DFT results

* Ca3 Sr1 (Pm-3m): PBE crystal density 1.911 g/cm^3, avg. NN distance rNN 3.997 Å, lattice parameter a 5.653 Å, average distance from Ca to its 12 nearest neighbors 3.997 Å, average distance from Sr to its 12 nearest neighbors 3.997 Å